Calculated properties

(111)-oriented BaF₂ surface, reaction Ba* + 2 F* + 2 C2H6(g) → Ba vacancy + Ba(C2H5)2(g) + 2 HF(g) at a top Ba atom (originally bonded to 7 F), surface unit cell of 1.48 nm² / rev-vdW-DF2//r2SCAN+rVV10 (remark: r2SCAN+rVV10 missed its lab check on which materials etch) / overall reaction energy per removed atom 11.22 eV
SnF4(001), reaction Sn* + 4 F* + 2 NH3(g) → Sn vacancy + SnF2(NH2)2(g) + 2 HF(g) at a top Sn atom (originally bonded to 6 F), 1.65 nm² cell / rev-vdW-DF2//r2SCAN+rVV10 (remark: r2SCAN+rVV10 missed its lab check on which materials etch) / overall reaction energy per removed atom 3.97 eV
bulk Rh in Fm-3m, etch reaction Rh(s) + 3 Hacac(g) → Rh(acac)3(g) + 1.5 H2(g) / RPBE//r2SCAN+rVV10 (remark: only r2SCAN+rVV10 has a lab check's verdict) / overall reaction energy per removed atom 1.31 eV
bulk LaCl3 in P63/m, etch reaction LaCl3(s) + NH3(g) → LaCl2(NH2)(g) + HCl(g) / RPBE//r2SCAN+rVV10 (remark: only r2SCAN+rVV10 has a lab check's verdict) / overall reaction energy per removed atom 2.80 eV
6-coordinate surface site on α-AlF₃(011̄2), reaction Al* + 3 F* + Sn(acac)2(g) → Al vacancy + AlF2(acac)(g) + SnF(acac)(g) at a top Al atom (originally bonded to 6 F), surface unit cell of 1.92 nm² / ωB97M-V//r2SCAN+rVV10 (remark: r2SCAN+rVV10 missed its lab check on which materials etch) / overall reaction energy per removed atom 4.16 eV
bulk solid phase of La₂O₃ in P-3m1, etch reaction 1/2 La2O3(s) + 3 Htfac(g) → La(tfac)3(g) + 1.5 H2O(g) (tfac = trifluoroacetylacetonate) / RPBE//r2SCAN+rVV10 (remark: only r2SCAN+rVV10 has a lab check's verdict) / overall reaction energy per removed atom -1.12 eV
GaF3(01-12) with one added GaF3 unit, reaction Ga* + 3 F* + 2 PMe3(g) → GaF3(PMe3)2(g) at the added Ga atom (originally bonded to 6 F), 2.01 nm² cell / rev-vdW-DF2//r2SCAN+rVV10 (remark: not checked against measurements) / overall reaction energy per removed atom -0.17 eV
(111)-oriented CaF₂ surface, reaction Ca* + 2 F* + 2 pyridine(g) → Ca vacancy + CaF2(py)2(g) (py = pyridine) at a top Ca atom (originally bonded to 7 F), surface unit cell of 1.52 nm² / ωB97M-V//r2SCAN+rVV10 (remark: not checked against measurements) / overall reaction energy per removed atom 4.59 eV
F-terminated m-ZrO₂(1̄11) (18.0 F nm⁻²), reaction Zr* + 4 F* + NH3(g) → Zr vacancy + ZrF4(NH3)(g) at a top Zr atom (originally bonded to 6 F; already out on the surface, 6.4 Å from its lattice site), 1.33 nm² cell of a rebuilt version of the surface / r2SCAN+rVV10 (remark: not checked against measurements; the surface has many rebuilt forms, and lower ones may exist; the surface is metastable, as it has a lower form) / overall reaction energy per removed atom 1.47 eV
fluorinated MgO(111), with 13.1 F per nm², reaction Mg* + 2 F* + HCl(g) → Mg vacancy + MgFCl(g) + HF(g) at a top Mg atom (originally bonded to 3 O and 3 F), surface unit cell of 1.22 nm² / ωB97M-V//r2SCAN+rVV10 (remark: r2SCAN+rVV10 missed its lab check on which materials etch) / overall reaction energy per removed atom 6.75 eV
ZnF₂(110) surface with one added formula unit of ZnF₂, reaction Zn* + 2 F* + TMEDA(g) → ZnF2(TMEDA)(g) (TMEDA = tetramethylethylenediamine) at the added Zn atom (originally bonded to 5 F), surface unit cell of 1.65 nm² / r2SCAN+rVV10 (remark: not checked against measurements) / overall reaction energy per removed atom 0.62 eV
ScF₃(100) at its fivefold site, reaction Sc* + 3 F* + 3 Ga(NMe2)3(g) → Sc vacancy + Sc(NMe2)3(g) + 3 GaF(NMe2)2(g) at a top Sc atom (originally bonded to 5 F), surface unit cell of 1.62 nm² / r2SCAN+rVV10 (remark: this method missed its lab check on which materials etch; includes a rearrangement of the surface; the vacancy's form may be peculiar to r2SCAN+rVV10) / overall reaction energy per removed atom 7.31 eV
β-ZrF₄ (1̄11) surface, reaction Zr* + 4 F* + 4 HNMe2(g) → Zr vacancy + Zr(NMe2)4(g) + 4 HF(g) at a top Zr atom (originally bonded to 6 F), surface unit cell of 1.80 nm² / RPBE//r2SCAN+rVV10 (remark: r2SCAN+rVV10 missed its lab check on which materials etch) / overall reaction energy per removed atom 5.86 eV
(100)-oriented LiF surface, reaction Li* + F* + 2 NMe3(g) → Li vacancy + LiF(NMe3)2(g) at a top Li atom (originally bonded to 5 F), surface unit cell of 1.18 nm² / RPBE//r2SCAN+rVV10 (remark: not checked against measurements) / overall reaction energy per removed atom 2.06 eV
(011̄2)-oriented InF₃ surface, reaction In* + 3 F* + 2 N2H4(g) → In vacancy + InF3(N2H4)2(g) at a top In atom (originally bonded to 6 F), surface unit cell of 1.17 nm² / rev-vdW-DF2//r2SCAN+rVV10 (remark: not checked against measurements) / overall reaction energy per removed atom 1.68 eV
β-PbF₂ (111) surface, reaction Pb* + 2 F* + 2 pyridine(g) → Pb vacancy + PbF2(py)2(g) (py = pyridine) at a top Pb atom (originally bonded to 7 F), surface unit cell of 1.35 nm² / rev-vdW-DF2//r2SCAN+rVV10 (remark: not checked against measurements; the vacancy's form may be peculiar to r2SCAN+rVV10) / overall reaction energy per removed atom 1.89 eV
bulk ZrF4 in C2/c, etch reaction ZrF4(s) + 2 PEt3(g) → ZrF4(PEt3)2(g) / ωB97M-V//r2SCAN+rVV10 (remark: only r2SCAN+rVV10 has a lab check's verdict) / overall reaction energy per removed atom 0.83 eV
FeF₃(011̄2) at its fivefold site, reaction Fe* + 3 F* + HBr(g) → Fe vacancy + FeF2Br(g) + HF(g) at a top Fe atom (originally bonded to 5 F), surface unit cell of 1.33 nm² / ωB97M-V//r2SCAN+rVV10 (remark: r2SCAN+rVV10 missed its lab check on which materials etch) / overall reaction energy per removed atom 4.54 eV
fluorinated rutile SnO2(110), with 9.3 F per nm², reaction Sn* + 4 F* + 3 Zn(C2H5)2(g) → Sn vacancy + SnF(C2H5)3(g) + 3 ZnF(C2H5)(g) at a top Sn atom (originally bonded to 5 O and 1 F), 1.29 nm² cell / HSE06-D3(BJ)//r2SCAN+rVV10 (remark: r2SCAN+rVV10 missed its lab check on which materials etch; sensitive to the slab's thickness) / overall reaction energy per removed atom 3.88 eV
elemental W in bulk form in Im-3m, etch reaction W(s) + 5 CO(g) → W(CO)5(g) / rev-vdW-DF2//r2SCAN+rVV10 (remark: not checked against measurements) / overall reaction energy per removed atom -2.89 eV
(110)-oriented MgF₂ surface, reaction Mg* + 2 F* + CH3CN(g) → Mg vacancy + MgF2(CH3CN)(g) at a top Mg atom (originally bonded to 5 F), surface unit cell of 1.58 nm² / HSE06-D3(BJ)//r2SCAN+rVV10 (remark: not checked against measurements) / overall reaction energy per removed atom 4.89 eV
(110)-oriented CuCl surface, reaction Cu* + Cl* + 2 PEt3(g) → Cu vacancy + CuCl(PEt3)2(g) at a top Cu atom (originally bonded to 3 Cl), surface unit cell of 1.60 nm² / ωB97M-V//r2SCAN+rVV10 (remark: not checked against measurements; the whole slab distorted, so it may not be the real surface) / overall reaction energy per removed atom -0.43 eV
bulk solid phase of Al₂O₃ in R-3c, etch reaction 1/2 Al2O3(s) + 3 HCl(g) + CH3CN(g) → AlCl3(CH3CN)(g) + 1.5 H2O(g) / ωB97M-V//r2SCAN+rVV10 (remark: only r2SCAN+rVV10 has a lab check's verdict) / overall reaction energy per removed atom 0.36 eV
YF3(010) with one added YF3 unit, reaction Y* + 3 F* + SiCl4(g) → YF2Cl(g) + SiFCl3(g) at the added Y atom (originally bonded to 6 F), 1.66 nm² cell / HSE06-D3(BJ)//r2SCAN+rVV10 (remark: r2SCAN+rVV10 missed its lab check on which materials etch) / overall reaction energy per removed atom 2.84 eV